{"compound": "wurtzite LiBr", "space_group": "P63mc", "system": "-4.5% uniaxial strain along [1-100]", "method": "GGA-PBEsol", "mean transverse strain [%]": 1.715}
{"compound": "NaYPd10", "space_group": "P6/mmm", "system": "-1.6% uniaxial strain along [0001]", "method": "GGA-PBEsol", "mean transverse strain [%]": 0.541}
{"compound": "hexagonal BN", "system": "-2% uniaxial deformation along [1-100]", "method": "rev-vdW-DF2", "mean transverse strain [%]": 0.182}
{"compound": "TiWCr2C2", "space_group": "P4mm, no. 99", "system": "+1.5% uniaxial deformation along [110]", "method": "GGA-PBEsol", "mean transverse strain [%]": -0.268}
{"compound": "InAlNSb", "space_group": "P3m1, no. 156", "system": "-1% uniaxial deformation along [0001]", "method": "GGA-PBE", "mean transverse strain [%]": 0.290}
{"compound": "GeSi2N4", "space_group": "R3m, no. 160", "system": "+3% uniaxial deformation along [0001]", "method": "GGA-PBE", "mean transverse strain [%]": -0.278}
{"compound": "CrN", "space_group": "I4/mmm", "system": "-2.4% uniaxial strain along [110]", "method": "GGA-PBE", "mean transverse strain [%]": 0.401}
{"compound": "Mg14AgSb", "space_group": "P-6m2", "system": "-2% uniaxial strain along [0001]", "method": "r²SCAN", "mean transverse strain [%]": 0.405}
{"compound": "Ta2AsP", "space_group": "P-6m2, no. 187", "system": "+3% uniaxial deformation along [11-20]", "method": "GGA-PBEsol", "mean transverse strain [%]": -0.797}
{"compound": "Sr5Bi3", "space_group": "P63/mcm", "system": "+1.5% uniaxial strain along [1-100]", "method": "GGA-PBEsol", "mean transverse strain [%]": -0.353}
{"compound": "In3GaSb4", "space_group": "R3m, no. 160", "system": "+0.75% uniaxial deformation along [0001]", "method": "GGA-PBE", "mean transverse strain [%]": -0.173}
{"compound": "TaZrCN", "space_group": "P3m1, no. 156", "system": "+2.4% uniaxial deformation along [1-100]", "method": "GGA-PBEsol", "mean transverse strain [%]": -0.484}